Simulation summary

Formula; Case; Method; Remark; Result
InGaZnO4 (amorphous); O atom (of those within 4 Å) whose 1s level changes most at an O vacancy holding one H (charge +1); HSE06 on r2SCAN geometries; "such values missed their lab check; a learned potential made the glass; some sites aren't minima in HSE06; some sites include a lasting rearrangement of the glass"; "¹⁷O C_Q magnitude (mean of 48 sites) 3.72 MHz; ¹⁷O C_Q magnitude (min of 48 sites) 1.20 MHz; greatest magnitude of C_Q = e²qQ/h for ¹⁷O among 48 sites 7.10 MHz; site-to-site variation in the absolute ¹⁷O quadrupole coupling constant C_Q (1σ, 48 sites) 1.56 MHz; 3-site mean of the magnitude of C_Q = eQV_zz/h for O-17 bound to 1 Ga and 2 Zn 4.37 MHz; 3-site mean of the magnitude of C_Q = eQV_zz/h for O-17 bound to 2 In and 1 Ga 5.72 MHz"
amorphous Ga2O3; O atom (of those within 4 Å) whose 1s level changes most at an O vacancy (charge 0); HSE06 on r2SCAN geometries; "such values missed their lab check; a learned potential made the glass; some sites include a lasting rearrangement of the glass"; "¹⁷O C_Q magnitude (mean of 17 sites) 5.52 MHz; ¹⁷O C_Q magnitude (min of 17 sites) 3.40 MHz; greatest magnitude of C_Q = e²qQ/h for ¹⁷O among 17 sites 7.45 MHz; site-to-site variation in the absolute ¹⁷O quadrupole coupling constant C_Q (1σ, 17 sites) 1.07 MHz; size of the quadrupole coupling C_Q of ¹⁷O (mean over the 12 sites where it's bonded to 3 Ga) 6.03 MHz; size of the quadrupole coupling C_Q of ¹⁷O (mean over the 3 sites where it's bonded to 4 Ga) 3.76 MHz"
a-InZnO (In:Zn = 1:1); "O atom (of those within 4 Å) whose 1s level changes most at an O vacancy holding one H (charge -1; with two electrons trapped on metals)"; LAK on r2SCAN geometries; "such values missed their lab check; a learned potential made the glass; most sites may ionize in a larger cell; some sites aren't minima in HSE06; most sites are probably less stable than at charge +1"; "¹⁷O C_Q magnitude (mean of 5 sites) 2.81 MHz; ¹⁷O C_Q magnitude (min of 5 sites) 2.40 MHz; greatest magnitude of C_Q = e²qQ/h for ¹⁷O among 5 sites 3.16 MHz; site-to-site variation in the absolute ¹⁷O quadrupole coupling constant C_Q (1σ, 5 sites) 0.33 MHz"
amorphous In-Ga-Zn-O (In:Ga:Zn = 2:1:1); O atom (of those within 4 Å) whose 1s level changes most at an O vacancy (charge +2); HSE06 on r2SCAN geometries; "such values missed their lab check; a learned potential made the glass; some sites aren't minima in HSE06; some sites include a lasting rearrangement of the glass"; "¹⁷O C_Q magnitude (mean of 26 sites) 3.77 MHz; ¹⁷O C_Q magnitude (min of 26 sites) 0.39 MHz; greatest magnitude of C_Q = e²qQ/h for ¹⁷O among 26 sites 6.75 MHz; site-to-site variation in the absolute ¹⁷O quadrupole coupling constant C_Q (1σ, 26 sites) 1.55 MHz; 3-site mean of the magnitude of C_Q = eQV_zz/h for O-17 bound to 2 In and 1 Ga 5.54 MHz; size of the quadrupole coupling C_Q of ¹⁷O (mean over the 3 sites where it's bonded to 2 In, 1 Ga and 1 Zn) 3.57 MHz"